First-principles data

Zinc substituting for cobalt in Co₂IrSc₄ (R3̄m) (1 in 8) was studied in r2SCAN, where its lattice constant a equals 4.445 Å, its lattice constant c equals 21.64 Å, its mean distance from the doped site to its 11 nearest neighbours equals 2.891 Å and its change in volume per atom equals 1.651 %.
AgNbHf₂ (110) (P4/mmm) (9.5 Å film) was studied in HSE06 (remark: doubtful: it includes the strain energy of another functional's geometry), where its surface energy equals 1.91 J/m2.
Within r2SCAN, a neutral vacant carbon site (site 2 of 2) in Zr₅C₄N (C2/m) (30-atom cell, from the pure elements) is found to have a defect formation energy of 1.41 eV.
pyrochlore Lu2Ti2O7 (Fd-3m) was studied in revTPSS, where its volume equals 11.1 Å³/atom.
La₆GeSe₅ (C2/m) was studied in r2SCAN, where its volume equals 29.0 Å³/atom.
Ni4Co3In3 (P2/m) was studied in PBEsol, where its volume equals 14.5 Å³/atom.
Ga₂Cs₂P₂O (C2/m) was studied in r²SCAN+D3(BJ) (remark: doubtful: it includes the strain energy of another functional's geometry), where its energy of formation equals -1.00 eV/atom.
Rh₅PtCr₂ (P4/mmm) (far pair) was studied in r²SCAN-L (remark: doubtful: it includes the strain energy of another functional's geometry), where its interaction energy of the pair (negative for attraction) equals 0.018 eV.
Within r²SCAN+SOC, a neutral vacant tungsten site (next to 6 Se) in W₃TaSe₆Te₂ (P6̄m2) (36-atom cell) is found to have a density of states within about 0.4 eV of the Fermi level of 0.475 states/eV per atom.
ZrNH (110) (F4̄3m) (5.3 Å film) was studied in r2SCAN, where its surface energy equals 1.53 J/m2.
The (001) surface of CaPtGe (P21/c) (10.5 Å film) was studied in HISS, where its work function equals 3.67 eV.
A15 Nb3Al (Pm-3n) was studied in r2SCAN, where its lattice constant a equals 5.180 Å, its density equals 7.305 g/cm³, its mean distance to the nearest neighbour equals 2.666 Å and its mean distance from Al to its 12 nearest neighbours equals 2.896 Å. Experimentally, Nb3Al (Pm-3n) has a = 5.186 Å (Cr3Si type, annealed) and a density of 7.3 g/cm³ (A15).